{"compound": "AsK", "space_group": "P212121, orthorhombic", "method": "the RPA on a reaction (on r2SCAN's orbitals)", "ΔE for As(s) release (RPA) [eV per As atom]": 0.71}